Q: What does revTPSS give for a V_Se× center in Zn₄S₂SeTe (space group Pmm2, no. 25) (32-atom simulation cell, with respect to the elemental phases) (remark: doubtful: it includes the strain energy of another functional's geometry)?
A: The formation energy is 3.2 eV.

Q: What does DSH give for a neutral La interstitial in CsLaPbF6 (space group P3) (27-atom cell)?
A: The calculated width of the largest electronic gap close to EF is 3.668 eV.

Task: estimate the PET-MAD-S 1.6 (machine-learned potential) result for a Pb_Sr center in alpha-SrCN₂ (space group Pnma, no. 62) (1 of 8 replaced).
Answer: substitution energy E_sub 4.1 eV

Task: estimate the WC result for AlGaSeSTe (space group Cc, no. 9).
Answer: G_VRH 18.03 GPa, VRH-averaged elastic modulus E 43.75 GPa, highest zone-center phonon frequency of the computed cell 411.2 cm^-1, median energy of optical transitions 4.966 eV, formation energy referenced to the Cc phases of Ga₂SeSTe and Al₂SeSTe 8.878 meV atom⁻¹ and Poisson's ratio (Voigt–Reuss–Hill average) 0.213

Q: What does PBEsol give for the V₄Fe₄Ir₅ (100) surface (space group I4/m, no. 87) (9.4 Å slab) (remark: doubtful)?
A: The vacuum work function is 4.5 eV.

Task: estimate the HSE06 result for a V_Ga× center in ScPtGa (space group P6̄m2, no. 187) (36-atom simulation cell, with respect to the elemental phases) (remark: doubtful: it includes the strain energy of another functional's geometry).
Answer: formation energy 2.0 eV

Task: estimate the HSE06 result for the Au₅BiS₄ (100) surface (space group P1̄, no. 2) (12.1 Å slab).
Answer: calculated smallest valence-to-conduction band gap at the same k-point 1.236 eV

Task: estimate the HSE06 result for Ba₂ScSnO₆ (space group P4/mmm, no. 123).
Answer: calculated band-gap energy 0.0 eV

Task: estimate the PET-OMat-S (machine-learned potential) result for a V_P× center (6-fold site) in MnCo₆P₄ (space group P6̄m2, no. 187) (33-atom simulation cell, with respect to the elemental phases).
Answer: formation energy 3.1 eV

Q: What does PBEsol give for La2In2Zn2TeSe5 (space group Pm)?
A: The E_f is -1.0 eV/atom.

Task: estimate the MACE-MPA-0 (machine-learned potential) result for a V_Pt× center (site 1 of 3) in Pt₅Sn (space group Cmmm, no. 65) (36-site supercell, μ_Sn at the Sn-rich limit).
Answer: formation energy -0.1 eV

Task: estimate the optB88-vdW result for the HfAgCuIn (110) surface (space group F4̄3m, no. 216) (9.2 Å slab).
Answer: vacuum work function 4.7 eV

Q: What does r2SCAN give for a Cd_Mn center in MoMnFeAl (space group F4̄3m, no. 216) (1 of 8 replaced)?
A: The length of lattice vector a is 5.863 angstrom, the avg. dopant–NN distance (8 neighbors) is 2.636 angstrom and the volumetric strain based on volume per atom is 2.451 %.

Q: What does r2SCAN give for the Ca₄FeO₅ (100) surface (space group I4/m, no. 87) (14.7 Å slab)?
A: The nearest-neighbor distance averaged over all atoms is 2.208 angstrom, the slab thickness between the outermost nuclei is 14.25 angstrom and the minimum atomic pair distance r_min is 2.052 angstrom.

Task: estimate the r2SCAN result for CoPbO₆At (space group P312, no. 149).
Answer: mean atomic volume 14 Å3/atom

Q: What does HSE06 give for a Re_Si center in Y₅Si₃ (space group P6₃/mcm, no. 193) (1 of 12 replaced)?
A: The substitution energy E_sub is 3.1 eV.

Q: What does r²SCAN+rVV10 give for a Hg_Al center (site 2 of 3) in La₂PtCu₃Al₄ (space group C222, no. 21) (1 of 12 replaced)?
A: The substitution energy E_sub is 0.6 eV.

Q: What does r2SCAN give for a Si_Ge× center (site 3 of 4) in ordered Ge₀.₈Si₀.₂ (space group C2/m, no. 12) (30-atom host supercell)?
A: The mean outward NN displacement Δr around the defect is -0.041 angstrom and the largest host-atom relaxation distance is 0.042 angstrom.

Task: estimate the r2SCAN result for Ga2BiSb (space group P-4m2).
Answer: calculated density 6.418 g/cc, nearest-neighbor distance averaged over all atoms 2.691 angstrom, average distance from Sb to its 4 nearest neighbors 2.678 angstrom and average distance from Bi to its 4 nearest neighbors 2.729 angstrom

Q: What does HSE06 give for Cs4K3RbHg4Te4 (space group P222)?
A: The E_f is -0.8 eV/atom.

Task: estimate the HSE06 result for Na₅HCl₄ (space group I4/mmm, no. 139).
Answer: calculated smallest valence-to-conduction band gap at the same k-point 5.547 eV

Task: estimate the HSE06 result for MgZn₃Bi₂Sb₂N₈ (space group P1, no. 1).
Answer: mean atomic volume 15 Å3/atom

Task: estimate the WC result for the BaPtNiAl₅ (100) surface (space group Imm2, no. 44) (8.2 Å slab).
Answer: average DOS within approximately ±0.2 eV of the Fermi level 0.578 states/eV per atom

Task: estimate the r2SCAN result for a V_Te× center (5-fold site) in CsLaCdTe₃ (space group Cmcm, no. 63) (36-atom host supercell).
Answer: largest host-atom relaxation distance 0.748 angstrom